Computed values

DFT (PBEsol) run on AgNa₂Cl₃ (space group P-3m1) finished: low-frequency dielectric constant = 7.7
r2SCAN+D3(BJ) run on C₁₂H₈Br₂AuN₄ (space group P-1), at 2.5 GPa (remark: doubtful: the average over energy may be far from the value at the Fermi level itself, and can even change the other way) finished: near-Fermi-level density of states (DOS, window half-width ≈ 0.4 eV) = 0.104 states/eV per atom
rVV10 run on C36H30N4 (space group P-1) finished: lowest optical phonon frequency at Γ (imaginary shown as negative) = 48.65 1/cm
vdW-DF2 run on Mg₂SnSiN₄ (space group I-42m), uniaxial ε_[001] = +1%, ε_⊥ = 0 finished: strong-absorption edge at α = 10 × 10⁴ cm⁻¹ = 3.433 eV, reflectance R at λ = 589 nm = 18.75 %, n(589 nm) = 2.525, absorption index k at 589 nm = 0.073, n(193 nm) = 2.362, absorption index k at 193 nm = 0.962
DFT (PBEsol) run on ScBiFe₂O₆ (space group R3), alternating spin-up and spin-down (0001) planes finished: maximum local spin moment = 3.419 μB, energy relative to the ferromagnetically initialized state = -191.2 meV per Fe atom
SCAN0 run on C₁₀H₁₈Br₂N₄S₂Sn (space group P-1), at 3 GPa finished: calculated E_g = 5.46 eV
DFT (r2SCAN) run on Hf₄MnRh₃ (space group P4/mmm) finished: volume per atom = 16.8 Å³ per atom
DFT (PBEsol) run on In5Zn (space group Pmma), on the lattice of Mg5Zn finished: near-Fermi-level density of states (DOS, window half-width ≈ 0.4 eV) = 0.450 states/eV per atom
optB86b-vdW run on MoMnAs (space group P4/nmm), under uniaxial strain of +3% in the [100] direction finished: net magnetic moment μ = 0.00 μB per atom
r2SCAN+rVV10 run on PbSiC3 (space group R3m), on the lattice of GeSiC3 finished: near-Fermi-level density of states (DOS, window half-width ≈ 0.2 eV) = 0.159 states/eV per atom
DFT (PBEsol) run on Mg₂MoO₅ (space group Cmcm), at 15 GPa finished: average electron effective mass = 1.19 m0
hybrid DFT (HSE06) run on Zr₂CrMnCo₂ (space group Cmcm), under biaxial strain of +1.5% in the (100) plane (remark: doubtful: it relaxed to a cell whose proportions differ from the given one's by over 8%) finished: volume per atom = 17.4 Å³ per atom